Calculated properties

* single Mo adatom on Mo(110) with 25% of the surface-layer atoms replaced by Ge: PBEsol (remark: not checked against measurements; the added element's arrangement is assumed) lowest-barrier direction's hop activation energy 0.896 eV, surface exchange barrier 0.530 eV
* amorphous Al2O3 surface bearing 7.2 OH groups per nm², reaction O-H* + MoO2Br2 → O-MoO2Br* + HBr, lateral cell area: 1.11 nm²: rev-vdW-DF2//r2SCAN+rVV10 (remark: r2SCAN+rVV10 missed its lab check on barriers; includes a surface proton's move; one patch of a glass that a learned potential made; other bonds change too; the slab has a lower form) activation barrier from the adsorbed state 0.66 eV